DFT results

AlAg2Ca3 (P4/mmm); r2SCAN; plasma energy: 5.36 eV; root-mean-square Fermi velocity: 6.68 ×10⁵ m/s; bulk resistivity × electron mean free path: 13.4 ×10⁻¹⁶ Ω m²; minimum plasma frequency: 4.52 eV; largest principal plasma frequency: 5.73 eV; resistivity × MFP along the best axis: 11.6 ×10⁻¹⁶ Ω m²
Zn2RuMg (P4/mmm); r2SCAN; plasma energy: 5.30 eV; root-mean-square Fermi velocity: 6.09 ×10⁵ m/s; bulk resistivity × electron mean free path: 11.4 ×10⁻¹⁶ Ω m²; minimum plasma frequency: 4.49 eV; largest principal plasma frequency: 5.67 eV; resistivity × MFP along the best axis: 9.91 ×10⁻¹⁶ Ω m²
ZnAg3 (P4/mmm); r2SCAN; plasma energy: 8.88 eV; root-mean-square Fermi velocity: 13.6 ×10⁵ m/s; bulk resistivity × electron mean free path: 8.85 ×10⁻¹⁶ Ω m²; minimum plasma frequency: 8.84 eV; largest principal plasma frequency: 8.95 eV; resistivity × MFP along the best axis: 8.67 ×10⁻¹⁶ Ω m²
IrRhRbSb2 (I-4m2); r2SCAN+rVV10; plasma energy: 3.16 eV; root-mean-square Fermi velocity: 5.80 ×10⁵ m/s; bulk resistivity × electron mean free path: 29.4 ×10⁻¹⁶ Ω m²; minimum plasma frequency: 1.85 eV; largest principal plasma frequency: 3.64 eV; resistivity × MFP along the best axis: 22.0 ×10⁻¹⁶ Ω m²
BiIrMg3 (Pmma); r2SCAN; plasma energy: 5.14 eV; root-mean-square Fermi velocity: 8.86 ×10⁵ m/s; bulk resistivity × electron mean free path: 17.7 ×10⁻¹⁶ Ω m²; minimum plasma frequency: 4.02 eV; largest principal plasma frequency: 6.51 eV; resistivity × MFP along the best axis: 12.7 ×10⁻¹⁶ Ω m²
Zn5Pt6Mg (Immm); r2SCAN; plasma energy: 6.94 eV; root-mean-square Fermi velocity: 11.1 ×10⁵ m/s; bulk resistivity × electron mean free path: 11.7 ×10⁻¹⁶ Ω m²; minimum plasma frequency: 6.14 eV; largest principal plasma frequency: 8.25 eV; resistivity × MFP along the best axis: 8.61 ×10⁻¹⁶ Ω m²
Ag6Mg5Ge (Immm); r2SCAN; plasma energy: 5.94 eV; root-mean-square Fermi velocity: 9.91 ×10⁵ m/s; bulk resistivity × electron mean free path: 14.5 ×10⁻¹⁶ Ω m²; minimum plasma frequency: 5.45 eV; largest principal plasma frequency: 6.64 eV; resistivity × MFP along the best axis: 12.1 ×10⁻¹⁶ Ω m²
AgAu7In2Sb2 (C2/m); r2SCAN; plasma energy: 5.33 eV; root-mean-square Fermi velocity: 8.15 ×10⁵ m/s; bulk resistivity × electron mean free path: 15.6 ×10⁻¹⁶ Ω m²; minimum plasma frequency: 3.59 eV; largest principal plasma frequency: 6.32 eV; resistivity × MFP along the best axis: 11.9 ×10⁻¹⁶ Ω m²
Ir4SrSi2 (P4_2/mnm); r2SCAN; plasma energy: 3.22 eV; root-mean-square Fermi velocity: 4.13 ×10⁵ m/s; bulk resistivity × electron mean free path: 21.3 ×10⁻¹⁶ Ω m²; minimum plasma frequency: 2.88 eV; largest principal plasma frequency: 3.82 eV; resistivity × MFP along the best axis: 15.0 ×10⁻¹⁶ Ω m²
PdRuMgSc (P4mm); r2SCAN; plasma energy: 4.57 eV; root-mean-square Fermi velocity: 5.31 ×10⁵ m/s; bulk resistivity × electron mean free path: 14.1 ×10⁻¹⁶ Ω m²; minimum plasma frequency: 4.06 eV; largest principal plasma frequency: 5.44 eV; resistivity × MFP along the best axis: 10.8 ×10⁻¹⁶ Ω m²
RuMg2Ge2 (C2/m); r2SCAN; plasma energy: 3.42 eV; root-mean-square Fermi velocity: 4.45 ×10⁵ m/s; bulk resistivity × electron mean free path: 19.8 ×10⁻¹⁶ Ω m²; minimum plasma frequency: 2.90 eV; largest principal plasma frequency: 3.89 eV; resistivity × MFP along the best axis: 15.3 ×10⁻¹⁶ Ω m²
MgMn4Pd15 (P4/mmm); r2SCAN; plasma energy: 4.17 eV; root-mean-square Fermi velocity: 3.40 ×10⁵ m/s; bulk resistivity × electron mean free path: 12.1 ×10⁻¹⁶ Ω m²; minimum plasma frequency: 3.30 eV; largest principal plasma frequency: 4.55 eV; resistivity × MFP along the best axis: 10.3 ×10⁻¹⁶ Ω m²